First-principles data

compound  space group  method  bulk modulus [GPa]
Ga₃RbTe₄  Pbam, #55  r²SCAN+rVV10  21
delafossite AgFeO₂  R3̄m, #166  DFT-r2SCAN  148
GaRbTe₂  I4/mcm, #140  r²SCAN+rVV10  22
La7SbO12  R-3  r²SCAN+rVV10  118
BaC₄La₃Si₈W₈  P4/mmm, #123  DFT-r2SCAN  173
Cs2MgTe2  Ibam  DFT-r2SCAN  15
ScWO4  Cmmm  r²SCAN+U  218
AgAlMgTe₄Zn  Pc, #7  r²SCAN+rVV10  47
AgCuRbS₄V  Ama2, #40  DFT-r2SCAN  21
Na₂O₇S₂  P1̄, #2  DFT-r2SCAN  32
Sc₂SeTe  Fd3̄m, #227  DFT-r2SCAN  76
In₃N₄Zr₆  P6̄m2, #187  DFT-r2SCAN  150